Cu2O(100) with 5.6 bridging OH per nm² (a model of copper's native oxide), reaction C6H6N* + H2 → aniline + H* at a full inhibitor layer of aniline (bound by aniline + OH* → C6H6N* + H2O; 4.2 per nm²), 1.43 nm² cell | r2SCAN+rVV10 | newly formed H-Cu bond length in the product: 1.57 Å